| Formula | System | Theory | Remark | Result |
|---|---|---|---|---|
| OH-terminated α-cristobalite SiO2(101) with 4.9 OH nm⁻² as single silanols | reaction O-GeCl3* + H2O → O-GeCl2(OH)* + HCl (co-reactant's ligand exchange; following O-H* + GeCl4 → O-GeCl3* + HCl; the grafted Ge is bonded to one O of the surface), 1.63 nm² cell | r2SCAN+rVV10 | this method missed its lab check on barriers | energy barrier relative to the adsorbed reactants 0.76 eV; E_TS relative to the separated reactants 0.02 eV; reverse barrier height measured from the adsorbed product state 0.46 eV |
| H/Ge(111) at a coverage of one H on every top-layer Ge atom | etch step (*Ge)GeH2Cl + H2O(g) → *GeH + GeH2Cl(OH)(g) (H2O breaking the last Ge-Ge back bond), 1.25 nm² cell | rev-vdW-DF2//r2SCAN+rVV10 | r2SCAN+rVV10 missed its lab check on barriers | activation barrier relative to the adsorbed reactants 1.51 eV; barrier height relative to the separated reactants 1.29 eV; activation energy of the reverse reaction starting from the adsorbed products 1.02 eV |
| InN (10-10) surface, otherwise clean | reaction CH3* + H* → CH4(g) (recombinative desorption) at two bonded surface atoms (In-CH3 and N-H), 1.61 nm² cell | rev-vdW-DF2//r2SCAN+rVV10 | r2SCAN+rVV10 missed its lab check on barriers | activation energy E_a 2.29 eV; reverse reaction barrier relative to the adsorbed product state 1.04 eV |
| Si(100)-(2×1):H with one H per dimer atom | etch step (*Si)2(*SiH)Si• + COF2(g) → (*Si)2(*SiH)SiF + COF(g) (the dangling bond taking F from COF2), 1.18 nm² cell | rev-vdW-DF2//r2SCAN+rVV10 | r2SCAN+rVV10 missed its lab check on barriers; semilocal DFT tends to lower or remove radicals' barriers | activation barrier relative to the adsorbed reactants 0.87 eV; barrier height relative to the separated reactants 0.66 eV; activation energy of the reverse reaction starting from the adsorbed products 1.34 eV; effective barrier (largest energy rise from an earlier to a later state along the pathway, including desorption) 0.87 eV |
| (0001) face of beta-Si3N4 bearing 6.0 chlorine atoms and 6.0 NH groups per square nanometer | etch step (*N)2(*NH)SiCl + H2O(g) → (*N)(*NH)SiCl(OH) + *NH (H2O breaking the Si-N back bond (to *N)), 1.50 nm² cell | HSE06-D3(BJ)//r2SCAN+rVV10 with a ωB97M-V cluster correction | r2SCAN+rVV10 missed its lab check on barriers | activation barrier relative to the adsorbed reactants 2.47 eV; barrier height relative to the separated reactants 2.32 eV; E_a,rev 1.75 eV |
| fluorinated monoclinic HfO2(-111), with 18.3 F per nm² | etch step HBr(g) → Br (on 1 Hf) + H (on 1 O), with the surface's Hf-F and Hf-F formed, and O-Hf and Hf-F parted (HBr splitting its H-Br bond, starting over Hf and O), 1.31 nm² cell | HSE06-D3(BJ)//r2SCAN+rVV10 | not checked against measurements; a higher saddle may lie on the way; the saddle covers only a later part of the step; the surface is metastable, as it has a lower form | activation barrier relative to the adsorbed state 1.06 eV; TS energy relative to separated reactants 0.67 eV; overall activation energy, taken as the largest climb from any state to a later one 1.06 eV |
| α-AlF3(01-12) at the pentacoordinated surface site | ligand transfer F* + Zn(CH3)2 → CH3* + ZnF(CH3), which hands CH3 to a top Al atom (originally bonded to 5 F), 1.92 nm² cell | r2SCAN+rVV10 | this method missed its lab check on barriers; no saddle was found | activation barrier relative to the adsorbed state 2.87 eV |
| clean IrO2(110) | etch step CCl4(g) → CCl3 (on 1 Ir) + Cl (on 1 Ir), where the CCl3 is held only through its Cl, with no bond from its C to the surface (CCl4 breaking its C-Cl bond), 1.20 nm² cell | r2SCAN+rVV10 | not checked against measurements | activation barrier relative to the adsorbed state 0.20 eV; TS energy relative to separated reactants -1.76 eV; overall activation energy, taken as the largest climb from any state to a later one 0.20 eV |
| fluorinated α-Al2O3 (0001) surface with an F coverage of 15.3 nm⁻² | ligand transfer F* + TiCl4 → Cl* + TiFCl3, which hands Cl to a top Al atom (originally bonded to 3 O and 3 F; already with 1 Cl in place of as many F), 1.37 nm² cell | rev-vdW-DF2//r2SCAN+rVV10 | r2SCAN+rVV10 missed its lab check on barriers; a higher saddle may lie on the way; a surface atom is also pulled from its site | activation barrier relative to the adsorbed state 1.83 eV; TS energy relative to separated reactants 1.52 eV; activation energy of the reverse reaction, measured from the adsorbed products 0.10 eV |
| clean GaSb(110) surface | etch step CH2F2(g) → CH2F (on 1 Sb) + F (on 1 Ga) (CH2F2 breaking its C-F bond), 1.58 nm² cell | r2SCAN+rVV10 | not checked against measurements | activation barrier relative to the adsorbed reactants 0.82 eV; barrier height relative to the separated reactants 0.49 eV; E_a,rev 1.25 eV; effective barrier (largest energy rise from an earlier to a later state along the pathway) 0.82 eV |
| otherwise H-terminated diamond (110) surface | reaction CH3* + H* → CH4(g) (recombinative desorption) at two bonded surface atoms (C-CH3 and C-H), 1.07 nm² cell | r2SCAN+rVV10 | this method missed its lab check on barriers; a higher saddle may lie on the way; the saddle covers only part of the step | E_a (relative to the path's starting point) 2.89 eV; reverse reaction barrier relative to the adsorbed product state 1.07 eV |
| dimerized Si0.5Ge0.5(100) with OH at the Si end and H at the Ge end of each dimer, on alternating sides of the row | etch step (*Ge)2(*GeH)Si(OH) + HF(g) + HF(g) → (*Ge)(*GeH)SiF(OH) + *GeH + HF(g) (HF breaking the Si-Ge back bond, with a second HF as the proton's relay), at the Si that starts bonded to O at 1.66, Ge at 2.39, Ge at 2.39 and Ge at 2.46 Å, whose 2.39 Å bond breaks, 1.22 nm² cell | HSE06-D3(BJ)//r2SCAN+rVV10 with a ωB97M-V cluster correction | r2SCAN+rVV10 missed its lab check on barriers; one random arrangement of the alloy | activation barrier relative to the adsorbed reactants 1.74 eV; barrier height relative to the separated reactants 0.45 eV; activation energy of the reverse reaction starting from the adsorbed products 1.46 eV |